DFT results

KMgBi in No. 129 (temperature: 300 K) was studied in r2SCAN+rVV10, where its median speed of the phonons responsible for heat conduction along the easiest heat-flow direction equals 1.2 km s⁻¹ and its κ-weighted median phonon lifetime for transport along the most conductive direction equals 21 ps.
HoAsSe in No. 62 (temperature: 300 K) was studied in r2SCAN meta-GGA, where its median group speed of heat-carrying modes in the direction of poorest heat conduction equals 1.6 km s⁻¹ and its median relaxation time of heat-carrying phonons along the lowest-κ direction equals 12 ps.
Ge₂SbS₃ in No. 11 (temperature: 300 K) was studied in r2SCAN+rVV10, where its median group speed of heat-carrying modes in the direction of poorest heat conduction equals 1.3 km s⁻¹ and its median relaxation time of heat-carrying phonons along the lowest-κ direction equals 19 ps.
Ca₂ZrSe₄ in No. 55 (temperature: 300 K) was studied in r2SCAN+rVV10, where its median speed of the phonons responsible for heat conduction along the easiest heat-flow direction equals 1.8 km s⁻¹ and its κ-weighted median phonon lifetime for transport along the most conductive direction equals 3.6 ps.
KNdS2 in R-3m (at 300 K) was studied in r2SCAN+rVV10, where its median group speed of heat-carrying modes in the direction of poorest heat conduction equals 1.6 km s⁻¹ and its median relaxation time of heat-carrying phonons along the lowest-κ direction equals 24 ps.
BaCuV₂O₇ in No. 62 (temperature: 600 K) was studied in r2SCAN meta-GGA, where its median speed of the phonons responsible for heat conduction along the easiest heat-flow direction equals 2.2 km s⁻¹ and its κ-weighted median phonon lifetime for transport along the most conductive direction equals 1.9 ps.
MoSeCl₃ in No. 15 (temperature: 300 K) was studied in r2SCAN+U+rVV10, where its median group speed of heat-carrying modes in the direction of poorest heat conduction equals 1.2 km s⁻¹ and its median relaxation time of heat-carrying phonons along the lowest-κ direction equals 13 ps.
Within r2SCAN+U, NiAsO₄ in No. 109 (temperature: 600 K) is found to have a median group speed of heat-carrying modes in the direction of poorest heat conduction of 2.9 km s⁻¹ and a median relaxation time of heat-carrying phonons along the lowest-κ direction of 2.4 ps.
Within r2SCAN meta-GGA, SrTb₂O₄ in No. 62 (temperature: 300 K) is found to have a median group speed of heat-carrying modes in the direction of poorest heat conduction of 2.1 km s⁻¹ and a median relaxation time of heat-carrying phonons along the lowest-κ direction of 13 ps.
Within r2SCAN+U, MgMn3O7 in R-3 (at 600 K) is found to have a median group speed of heat-carrying modes in the direction of poorest heat conduction of 3.5 km s⁻¹ and a median relaxation time of heat-carrying phonons along the lowest-κ direction of 25 ps.
Sn₂Te₅ in No. 12 (temperature: 300 K) was studied in r2SCAN+rVV10, where its median group speed of heat-carrying modes in the direction of poorest heat conduction equals 0.86 km s⁻¹ and its median relaxation time of heat-carrying phonons along the lowest-κ direction equals 17 ps.
BiAlS₃ in No. 14 (temperature: 300 K) was studied in r2SCAN+rVV10, where its median group speed of heat-carrying modes in the direction of poorest heat conduction equals 1.3 km s⁻¹ and its median relaxation time of heat-carrying phonons along the lowest-κ direction equals 21 ps.
Within r2SCAN+U+rVV10, MnPdO₄ in No. 12 (temperature: 600 K) is found to have a median group speed of heat-carrying modes in the direction of poorest heat conduction of 1.2 km s⁻¹ and a median relaxation time of heat-carrying phonons along the lowest-κ direction of 18 ps.
Within r2SCAN+rVV10, LaOI in No. 129 (temperature: 600 K) is found to have a median group speed of heat-carrying modes in the direction of poorest heat conduction of 0.68 km s⁻¹ and a median relaxation time of heat-carrying phonons along the lowest-κ direction of 6.0 ps.
Tb(SeO₃)Cl in No. 62 (temperature: 300 K) was studied in r2SCAN meta-GGA, where its median speed of the phonons responsible for heat conduction along the easiest heat-flow direction equals 2.3 km s⁻¹ and its κ-weighted median phonon lifetime for transport along the most conductive direction equals 6.2 ps.
MgHgS2 in P-4m2 (at 300 K) was studied in r2SCAN meta-GGA, where its median speed of the phonons responsible for heat conduction along the easiest heat-flow direction equals 2.4 km s⁻¹ and its κ-weighted median phonon lifetime for transport along the most conductive direction equals 2.9 ps.